DFT results

hcp indium in P6<sub>3</sub>/mmc, no. 194, (0001) slab, d<sub>slab</sub> = 13.2 Å by PBEsol → workfunction 3.94 eV; vs lab value: In (tetragonal, In type, I4/mmm): work function 4.08 eV
PtTe<sub>2</sub> (platinum ditelluride), (10-10)-oriented slab, thickness t ≈ 14 Å by PBE → workfunction 4.86 eV
tetragonal Ga<sub>3</sub>AsSb<sub>2</sub> in I-4m2, no. 119, (100) slab, d<sub>slab</sub> = 8.5 Å by PBEsol → average nearest-neighbor distance 2.545 Å, film thickness measured between the outermost atomic centers 7.020 Å, separation of the closest pair of atoms 2.427 Å
BAs in P3m1, sheet, 1 layer by PW91 → E<sub>vac</sub> − E<sub>VBM</sub> 4.95 eV
SrPd2As2 in I4/mmm by r2SCAN → unit-cell edge length a 4.395 Å, c 10.32 Å; vs lab value: a = 4.383, c = 10.179 Å
Cu3Al in Pmmn by PBEsol+D3(BJ) → computed E<sub>gap</sub> 0.00 eV
TaNb5N6 in P-6 by MACE-MPA-0 (machine-learned potential) → heat of formation -0.98 eV/atom
orthorhombic ordered Zr<sub>0.25</sub>Ti<sub>1.75</sub>N in Amm2, no. 38, neutral point defect V<sub>Ti</sub> (site 2 of 4), 24 atoms per supercell by PBEsol → density of states N(E) averaged over approximately E<sub>F</sub> ± 0.4 eV 0.637 states/eV per atom
ZrSeTe in P3m1, sheet, 5 layers by r²SCAN+D3(BJ) → density of states N(E) averaged over approximately E<sub>F</sub> ± 0.2 eV 0.094 states/eV per atom
hcp rhenium in P6<sub>3</sub>/mmc, no. 194, point defect Mo<sub>Re</sub>, sublattice concentration 1/36 by PBEsol → density of states N(E) averaged over approximately E<sub>F</sub> ± 0.4 eV 0.848 states/eV per atom
SiGe in Imm2, (010) surface, 12.9 Å film, hydrogen-capped by HSE06 → E<sub>vac</sub> − E<sub>VBM</sub> 4.73 eV
orthorhombic Hg<sub>2</sub>ZnTe<sub>3</sub> in Imm2, no. 44, (010) slab, d<sub>slab</sub> = 20.6 Å by r²SCAN+rVV10 → computed direct band gap 0.643 eV
TaWN2 in P-6m2 by PBEsol → heat of formation -0.79 eV/atom
monoclinic TaNbO<sub>5</sub> in Pm, no. 6, neutral point defect V<sub>Nb</sub>, 28 atoms per supercell by PBE → average displacement of first-nearest-neighbor atoms away from the defect site 0.329 Å, maximum change in position of a host atom 1.408 Å
rhombohedral ScGaIn<sub>2</sub>O<sub>6</sub> in R3, no. 146 by PBE (remark: doubtful) → hole effective mass m<sub>h</sub>* harmonically averaged over directions 1.970 m0
orthorhombic TiTaSiGe in Pmmn, no. 59 by PET-OMat-S (machine-learned potential) → heat of formation -0.34 eV/atom
monoclinic WMo<sub>3</sub>S<sub>6</sub>Se<sub>2</sub> in Cm, no. 8, neutral point defect V<sub>Mo</sub> (site 1 of 3), 24 atoms per supercell by r²SCAN+D3(BJ) → average displacement of first-nearest-neighbor atoms away from the defect site 0.026 Å, maximum change in position of a host atom 0.462 Å
tetragonal ordered InP<sub>0.2</sub>As<sub>0.8</sub> in I-4m2, no. 119, (100) slab, d<sub>slab</sub> = 4.3 Å by PBE → electron affinity χ 3.68 eV
trigonal CdHg<sub>2</sub>STe<sub>2</sub> in P3m1, no. 156, (11-20) slab, d<sub>slab</sub> = 6.8 Å by PBE → electron affinity χ 4.20 eV
trigonal Mg<sub>2</sub>Zn<sub>4</sub>Se<sub>3</sub>Te<sub>3</sub> in P3m1, no. 156 by HSE06@PBE → computed largest gap near E<sub>F</sub> 1.527 eV, computed energy gap between occupied and unoccupied states 1.527 eV
HfZrSe4 in C2/m, sheet, 2 layers by LDA → E<sub>vac</sub> − E<sub>VBM</sub> 5.66 eV
orthorhombic PbSnTe<sub>2</sub> in Cmmm, no. 65, neutral point defect Pb<sub>Sn</sub>, biaxial ε<sub>∥</sub> = -1% in (110) ({100} in cubic indices), 32 atoms/cell, μ<sub>i</sub> from the pure elements by r2SCAN (remark: doubtful: it includes the strain energy of another functional's geometry) → formation energy -0.43 eV
Ti2Ga, (10-10) film, about 8 Å thick, with Tl for the outermost Ga by PBEsol → density of states N(E) averaged over approximately E<sub>F</sub> ± 0.2 eV 1.334 states/eV per atom
rhombohedral ordered PbS<sub>0.8</sub>Se<sub>0.2</sub> in R-3m, no. 166, (11-20) slab, d<sub>slab</sub> = 4.2 Å by PBEsol → average nearest-neighbor distance 2.708 Å, film thickness measured between the outermost atomic centers 2.053 Å, separation of the closest pair of atoms 2.691 Å
trigonal MoReSn<sub>2</sub>S<sub>8</sub> in P3m1, no. 156, neutral point defect V<sub>S</sub> (site 7 of 8), 36-atom supercell, referenced to the pure elements by PBE+D3(BJ) → formation energy 1.16 eV
β-silicon nitride in P6<sub>3</sub>/m, no. 176, (0001) slab, d<sub>slab</sub> = 5.9 Å by WC → electron affinity χ 3.92 eV; vs lab value: Si3N4 (amorphous): electron affinity 2.1 eV
HfSSe in C2/m, sheet, 3 layers by HSE06@PBE → E<sub>vac</sub> − E<sub>VBM</sub> 6.23 eV
tetragonal ordered Ga<sub>0.5</sub>Al<sub>0.5</sub>P in P-4m2, no. 115 by r2SCAN → bulk modulus K 89 GPa
TiNbAlC in P-3m1, (11-20) surface, 4.6 Å film by PBEsol → density of states N(E) averaged over approximately E<sub>F</sub> ± 0.2 eV 0.748 states/eV per atom
tetragonal Al<sub>3</sub>As<sub>2</sub>Sb in I-4m2, no. 119 by revTPSS → computed largest gap near E<sub>F</sub> 1.183 eV, computed energy gap between occupied and unoccupied states 1.183 eV
trigonal ordered GaP<sub>0.5</sub>Sb<sub>0.5</sub> in P3m1, no. 156, point defect Si<sub>Ga</sub> (next to 3 P and 1 Sb), sublattice concentration 1/18 by r2SCAN → unit-cell edge length a 4.098 Å, c 6.719 Å, doped-site bond distance d<sub>avg</sub>, averaged over the 4 nearest neighbours 2.444 Å, ΔV<sub>atom</sub>/V<sub>atom</sub> 0.218 %
tetragonal iron telluride, two-dimensional structure, N = 4 layers by PBE+D3(BJ) → net magnetization 0.99 Bohr magnetons per atom